DFT results

InGaZnO4 quenched into the amorphous state at 3 K ps⁻¹, O atom (bonded to 2 In and 2 Zn; 3.82 Å from the defect) at interstitial H (charge +1; as a hydroxyl; nearest metals Zn at 2.3 Å, Ga at 2.4 Å, Zn at 2.4 Å, In at 2.6 Å and Zn at 2.7 Å) by r2SCAN (remark: such values missed their lab check; a learned potential made the glass) → nuclear quadrupole coupling constant C_Q of ¹⁷O 2.34 MHz, electric field gradient asymmetry parameter 0.65